r²SCAN predicts that La$_2$Ni$_5$Si$_3$ (Ibam) has an ε$_2$ at 0.5 eV excluding the intraband (Drude) term of 119, an ε$_2$ at 0.75 eV excluding the intraband (Drude) term of 59, an ε$_2$ at 1 eV excluding the intraband (Drude) term of 32, an ε$_2$ at 1.25 eV excluding the intraband (Drude) term of 23, an ε$_2$ at 1.5 eV excluding the intraband (Drude) term of 19 and an ε$_2$ at 2 eV excluding the intraband (Drude) term of 14.